{"formula": "BaBeNpS4", "sg": "P2_1/m, monoclinic", "xc": "r2SCAN", "NN Be–S separation [angstrom]": 2.08, "NN Np–S separation [angstrom]": 2.67, "NN Ba–S separation [angstrom]": 3.07}
{"formula": "RbAg2AuS2", "sg": "C2/m, monoclinic", "xc": "r2SCAN+rVV10", "NN Au–S separation [angstrom]": 2.33, "NN Ag–S separation [angstrom]": 2.40, "NN Rb–S separation [angstrom]": 3.50}
{"formula": "Sr3Cu9Si2", "sg": "Immm", "xc": "r2SCAN", "NN Cu–Si separation [angstrom]": 2.39, "minimum Cu–Cu interatomic distance [angstrom]": 2.47, "NN Sr–Cu separation [angstrom]": 2.97}
{"formula": "La7Sn3N2", "sg": "Cmmm", "xc": "r2SCAN", "NN La–N separation [angstrom]": 2.50, "NN La–Sn separation [angstrom]": 3.38}